DFT results

DFT (LDA) predicts that a neutral As-on-Sb antisite (site 3 of 3) in Al2AsSb (P3m1) (48-atom cell) has a calculated widest gap near the Fermi level of 0.471 eV and a calculated gap between filled and empty levels of 0.471 eV. PW91 gives a Lu substitutional on Ba in As1 Ba2 Br2 K1 (Amm2) (1 in every 8 substituted) (remark: doubtful: the moment doesn't fit the electron count, so bands are partly filled on this k-mesh) a net spin moment of the cell of 0.751 μB and a largest spin moment on one atom of 0.309 μB. DFT (PBEsol) gives a neutral Sb vacancy in SbAs (R3m) (32-atom cell) a density of states within about 0.4 eV of the Fermi level of 0.326 states/eV per atom. DFT (r2SCAN) gives a Ba substitutional on Sr in Ga2 Sr1 (P6/mmm) (1 in every 8 substituted) a density of states within about 0.4 eV of the Fermi level of 0.384 states/eV per atom. PBE+D3(BJ) gives a sheet of Mo1 Re1 S2 Se2 (P2₁/m) (1L) a cleavage energy of 0.58 J/m2. DFT (LDA) gives Cr substituting for Mo in WMoS2Se2 (P-6m2) (1 in 4) (remark: doubtful: it includes the strain energy of another functional's geometry) a substitution energy of 0.96 eV. SevenNet-l3i5 (machine-learned potential) predicts that a (100)-oriented surface of Ge2 O8 Si1 Zr1 (Cmmm) (9.3 Å slab) has a surface energy of 0.82 J/m2. DFT (r2SCAN) gives a (110)-oriented surface of zinc-blende TaC (8.4 Å slab) a density of states within about 0.2 eV of the Fermi level of 0.257 states/eV per atom.